CoGe, thin (100)-oriented layer, ≈11-Å-thick layer
functional: PBE
WF: 4.48 eV